Q: What does r²SCAN on HSE06 geometries give for an interstitial Ti atom in β-silicon nitride (charge +2, spin 1, about S6 symmetry, nucleus: N with 3 Si at 1.70 to 1.73 Å, 4.47 Å from the atom with the most spin, mean of 6 alike) (remark: in a test radical the isotropic part was over 25% off the all-electron value)?
A: The isotropic ¹⁴N hyperfine coupling a is 0.41 MHz and the axial ¹⁴N hyperfine coupling b (A∥ = a + 2b) is 0.11 MHz.